Computed values

We ran harmonic transition-state theory on optB88-vdW//rev-vdW-DF2 on the Ir(cod)(Cp)* + O* → Ir(cyclo-CCH2CH2CHCHCH2CH2CH)(Cp)* + OH* step on Ir(100) (cod: 1,5-cyclooctadiene) (remark: the same calculation in rev-vdW-DF2 missed its lab check on barriers; a lower path, on which other bonds change too, may exist; a much lower path may exist) and found that its base-10 logarithm of the per-site forward rate constant in s⁻¹ at 200 °C and unit coverages is -4.4, its base-10 logarithm of the per-site forward rate constant in s⁻¹ at 300 °C and unit coverages is -1.4 and its base-10 logarithm of the per-site forward rate constant in s⁻¹ at 400 °C and unit coverages is 0.7.
We ran harmonic transition-state theory on optB88-vdW//rev-vdW-DF2 on *CH3NC(CH3)NCH2 → *CH3NC(CH3)NCH + *H on the Al/Ru-terminated RuAl(110) facet (remark: the same calculation in rev-vdW-DF2 missed its lab check on barriers) and found that its log10 of the rate constant of the forward reaction in s⁻¹ at 200 °C is 12.7, its log10 of the rate constant of the forward reaction in s⁻¹ at 300 °C is 12.8, its log10 of the rate constant of the forward reaction in s⁻¹ at 400 °C is 12.9, its log10 of the reverse reaction rate per site in s⁻¹ at unit coverages and 300 °C is 7.6 and its log10 of the reaction probability per incident gas molecule at 300 °C is 0.0.
We ran harmonic transition-state theory on RPBE//rev-vdW-DF2 on the reaction Rh(C2H4)2(Cp)* → Rh(cyclo[CCHCHCHCH])(C2H4)2* + H* on Rh(211) precovered with 7.3 CO per nm² (A = 1.78 nm²) (remark: an adsorbate's ring lies on the surface, and has nearly left its metal; an adsorbed state may be short-lived; may be too fast, as any rise to the separated fragments isn't counted; the reactant is unbound in this method, so this means little) and found that its log10 of the rate constant of the forward reaction in s⁻¹ at 200 °C is 8.5, its log10 of the rate constant of the forward reaction in s⁻¹ at 300 °C is 9.4 and its log10 of the rate constant of the forward reaction in s⁻¹ at 400 °C is 10.0.
When the dissociation of adsorbed TiCl4 into adsorbed TiCl3 and Cl on the Si-terminated C54-TiSi2(111) surface precovered with 3.7 N(CH3)2/nm² (A = 1.36 nm²) is calculated with harmonic transition-state theory on rev-vdW-DF2 (remark: this method missed its lab check on clean surfaces' barriers; the surface itself rearranges; the layer rearranges into a higher form than its reference, and a lower one may exist; may be too fast, as any rise to the separated fragments isn't counted), the log10 of the rate constant of the forward reaction in s⁻¹ at 200 °C is -2.5, the log10 of the rate constant of the forward reaction in s⁻¹ at 300 °C is -0.2, the log10 of the rate constant of the forward reaction in s⁻¹ at 400 °C is 1.4 and the log10 of the reactive sticking probability at 300 °C, assuming no blocking by the layer is -10.1.
We ran harmonic transition-state theory on RPBE//rev-vdW-DF2 on the reaction SiI* + H* → HI* + Si* on Si-terminated HfSi(210) (axes b < c < a) (remark: the path's real top is probably higher; only an estimate, as no saddle converged) and found that its base-10 logarithm of the per-site forward rate constant in s⁻¹ at 200 °C and unit coverages is 1.5, its base-10 logarithm of the per-site forward rate constant in s⁻¹ at 300 °C and unit coverages is 3.6, its base-10 logarithm of the per-site forward rate constant in s⁻¹ at 400 °C and unit coverages is 5.1 and its log10 of the reverse reaction rate per site in s⁻¹ at unit coverages and 300 °C is 10.3.
When the surface reaction cyclo[C(CH3)(SiH)CHCHCHCH]* -> cyclo[C(CH3)(Si)CHCHCHCH]* + H* on Si-terminated ZrSi2(021) (cell setting with c < a < b) is calculated with harmonic transition-state theory on optB88-vdW//rev-vdW-DF2 (remark: the same calculation in rev-vdW-DF2 missed its lab check on barriers), the log10 of the rate constant of the forward reaction in s⁻¹ at 200 °C is 12.0, the log10 of the rate constant of the forward reaction in s⁻¹ at 300 °C is 12.6, the log10 of the rate constant of the forward reaction in s⁻¹ at 400 °C is 13.0 and the log10 of the reverse reaction rate per site in s⁻¹ at unit coverages and 300 °C is 5.8.
We ran harmonic transition-state theory on rev-vdW-DF2 on the reaction AlCpI2* → AlCpI* + I* on Al-terminated NiAl(100) (remark: this method missed its lab check on barriers; an adsorbate's ring lies on the surface, and has nearly left its metal) and found that its log10 of the rate constant of the forward reaction in s⁻¹ at 200 °C is 11.5, its log10 of the rate constant of the forward reaction in s⁻¹ at 300 °C is 11.6, its log10 of the rate constant of the forward reaction in s⁻¹ at 400 °C is 11.8 and its log10 of the reverse reaction rate per site in s⁻¹ at unit coverages and 300 °C is 7.6.
We ran harmonic transition-state theory on r2SCAN+rVV10//rev-vdW-DF2 on the reaction Hf(CH3)(NH3)Cp2* → Hf(NH3)Cp2* + CH3* on Hf/N-terminated HfN(100) (remark: the same calculation in rev-vdW-DF2 missed its lab check on barriers; only an estimate, as no saddle converged) and found that its log10 of the rate constant of the forward reaction in s⁻¹ at 200 °C is 7.6, its log10 of the rate constant of the forward reaction in s⁻¹ at 300 °C is 8.5, its log10 of the rate constant of the forward reaction in s⁻¹ at 400 °C is 9.2 and its log10 of the reverse reaction rate per site in s⁻¹ at unit coverages and 300 °C is -5.9.
We ran harmonic transition-state theory on RPBE//rev-vdW-DF2 on the dissociation of adsorbed CH3C(C)NCCHN into adsorbed CH3C(C)NC and HCN on mixed Al/Co-terminated CoAl(110) precovered with 14.3 aluminum atoms per nm² (A = 0.91 nm²) (remark: an adsorbed state may be short-lived; the barrier may be too high, as the path starts above the reactants' lowest state; the surface itself rearranges; the barrier may be too low, as DFT didn't follow the whole path) and found that its log10 of the rate constant of the forward reaction in s⁻¹ at 200 °C is -3.5, its log10 of the rate constant of the forward reaction in s⁻¹ at 300 °C is -0.5 and its log10 of the rate constant of the forward reaction in s⁻¹ at 400 °C is 1.7.
When the reaction Ti(CH3CH(CH3)O)3* → Ti(CH3CH(CH3)O)2* + CH3CH(CH3)O* on Si/Ti-terminated Ti5Si3(0001) is calculated with harmonic transition-state theory on RPBE//rev-vdW-DF2 (remark: the program warned about an electronic state), the log10 of the rate constant of the forward reaction in s⁻¹ at 200 °C is 7.9, the log10 of the rate constant of the forward reaction in s⁻¹ at 300 °C is 8.9, the log10 of the rate constant of the forward reaction in s⁻¹ at 400 °C is 9.5 and the log10 of the reverse reaction rate per site in s⁻¹ at unit coverages and 300 °C is 3.3.
We ran harmonic transition-state theory on r2SCAN+rVV10//rev-vdW-DF2 on the splitting of surface-bound N2H4 into surface-bound NH2NH and one hydrogen adatom on ruthenium (0001) precovered with methylcyclopentadienyl at an areal density of 1.9 nm⁻² (A = 1.59 nm²) (remark: the same calculation in rev-vdW-DF2 missed its lab check on clean surfaces' barriers) and found that its log10 of the rate constant of the forward reaction in s⁻¹ at 200 °C is 7.8, its log10 of the rate constant of the forward reaction in s⁻¹ at 300 °C is 8.6, its log10 of the rate constant of the forward reaction in s⁻¹ at 400 °C is 9.3 and its log10 of the reverse reaction rate per site in s⁻¹ at unit coverages and 300 °C is -0.9.
We ran harmonic transition-state theory on optB88-vdW//rev-vdW-DF2 on splitting of chemisorbed CH3CHCH2 into adsorbed CH3CCH2 and a hydrogen adatom on Al-terminated Ni2Al3(10-11) (remark: the same calculation in rev-vdW-DF2 missed its lab check on barriers) and found that its log10 of the rate constant of the forward reaction in s⁻¹ at 200 °C is 1.5, its log10 of the rate constant of the forward reaction in s⁻¹ at 300 °C is 3.6, its log10 of the rate constant of the forward reaction in s⁻¹ at 400 °C is 5.0, its log10 of the reverse reaction rate per site in s⁻¹ at unit coverages and 300 °C is 5.9 and its log10 of the reaction probability per incident gas molecule at 300 °C is -0.2.